{"formula": "bare W(110)", "case": "reaction Mo(CO)6 → Mo(CO)6* (between the inhibitors) at a full inhibitor layer of ethanol (bound by EtOH → C2H5O* + ½ H2; 6.7 per nm²), 1.48 nm² cell", "xc": "optB88-vdW//r2SCAN+rVV10", "remark": "not checked against measurements; the inhibitors move aside, over an unknown barrier; the top may be a constrained point on the way into the layer", "TS energy relative to separated reactants [eV]": 2.33, "activation energy from the adsorbed state [eV]": 2.87}